{"compound": "Sn2SSe", "space_group": "Pmn21", "method": "AFQMC", "E_coh [eV atom⁻¹]": 3.632}
{"compound": "LiAuH2", "space_group": "R-3m", "method": "AFQMC", "E_coh [eV atom⁻¹]": 2.731}
{"compound": "quicklime", "space_group": "#194", "experiment": "CaO (Fm-3m): cohesive energy = 1062 kJ/mol (standard enthalpy of atomisation)", "method": "AFQMC", "E_coh [eV atom⁻¹]": 5.360}
{"compound": "AgGaGeO4", "space_group": "I-4", "method": "AFQMC", "E_coh [eV atom⁻¹]": 4.545}
{"compound": "CuAlTe2", "space_group": "P-4m2", "method": "AFQMC", "E_coh [eV atom⁻¹]": 3.447}
{"compound": "CaAl2Se4", "space_group": "I422", "method": "AFQMC", "E_coh [eV atom⁻¹]": 4.186}
{"compound": "CaMg2CdO4", "space_group": "#65", "method": "AFQMC", "E_coh [eV atom⁻¹]": 4.628}
{"compound": "strontium metasilicate", "space_group": "#221", "method": "AFQMC", "E_coh [eV atom⁻¹]": 5.986}
{"compound": "Na2LiPO4", "space_group": "I-42m", "method": "AFQMC", "E_coh [eV atom⁻¹]": 4.679}
{"compound": "Tl2MgF4", "space_group": "I4/mmm", "method": "AFQMC", "E_coh [eV atom⁻¹]": 4.066}
{"compound": "Li2H6SO3", "space_group": "#38", "method": "AFQMC", "E_coh [eV atom⁻¹]": 3.550}
{"compound": "TeAsF", "space_group": "#156", "method": "AFQMC", "E_coh [eV atom⁻¹]": 2.870}
{"compound": "SiAsN", "space_group": "#198", "method": "AFQMC", "E_coh [eV atom⁻¹]": 4.079}
{"compound": "wurtzite zinc telluride", "space_group": "#186", "experiment": "ZnTe (F-43m): cohesive energy = 109 kcal/mol", "method": "AFQMC", "E_coh [eV atom⁻¹]": 2.477}
{"compound": "antiperovskite Mg3NP", "method": "AFQMC", "E_coh [eV atom⁻¹]": 3.502}
{"compound": "diamond (carbon)", "experiment": "cohesive energy = 711 kJ/mol (diamond, 0 K)", "method": "AFQMC", "E_coh [eV atom⁻¹]": 7.518}
{"compound": "Ba2InAsO6", "space_group": "#225", "method": "AFQMC", "E_coh [eV atom⁻¹]": 4.923}
{"compound": "RbPN2", "space_group": "#140", "method": "AFQMC", "E_coh [eV atom⁻¹]": 3.460}
{"compound": "rubidium dibromoiodide", "space_group": "#166", "method": "AFQMC", "E_coh [eV atom⁻¹]": 2.286}
{"compound": "MgSeO4", "space_group": "I-4", "method": "AFQMC", "E_coh [eV atom⁻¹]": 4.080}
{"compound": "wurtzite GaAs", "space_group": "P63mc", "experiment": "GaAs (F-43m): cohesive energy = 3.26 eV per atom (printed per chemical bond, four bonds per atom pair)", "method": "AFQMC", "E_coh [eV atom⁻¹]": 3.388}
{"compound": "Al2SiS", "space_group": "#122", "method": "AFQMC", "E_coh [eV atom⁻¹]": 4.194}
{"compound": "CaMg3P2N6", "space_group": "P1", "method": "AFQMC", "E_coh [eV atom⁻¹]": 4.671}
{"compound": "cesium hydride", "space_group": "#160", "experiment": "CsH (Fm-3m): cohesive energy = 82 kcal/mol (atomization energy per formula unit)", "method": "AFQMC", "E_coh [eV atom⁻¹]": 1.789}
{"compound": "lithium fluoride", "space_group": "#139", "experiment": "LiF (Fm-3m): cohesive energy = 852 kJ/mol (atomization energy of the solid, per formula unit)", "method": "AFQMC", "E_coh [eV atom⁻¹]": 4.373}
{"compound": "zinc-blende gallium(III) phosphide", "experiment": "cohesive energy = 3.65 eV per atom (zincblende)", "method": "AFQMC", "E_coh [eV atom⁻¹]": 3.765}
{"compound": "Si2STeSe2", "space_group": "#8", "method": "AFQMC", "E_coh [eV atom⁻¹]": 3.797}
{"compound": "cadmium silicon phosphide chalcopyrite", "method": "AFQMC", "E_coh [eV atom⁻¹]": 3.497}
{"compound": "SrBiAsO6", "space_group": "#149", "method": "AFQMC", "E_coh [eV atom⁻¹]": 4.336}
{"compound": "CsRbH2Se2", "space_group": "#1", "method": "AFQMC", "E_coh [eV atom⁻¹]": 2.765}
{"compound": "In2BrCl", "space_group": "Pm", "method": "AFQMC", "E_coh [eV atom⁻¹]": 2.893}
{"compound": "ordered MgCl1.5Br0.5", "space_group": "#25", "method": "AFQMC", "E_coh [eV atom⁻¹]": 3.424}